DFT results

We ran HSE06 on GeSnSiC3 in P1 (remark: doubtful: it includes the strain energy of another functional's geometry) and found that its formation energy referenced to the Cm phases of GeSi₂C₃ and GeSn₂C₃ is 69.79 meV/atom.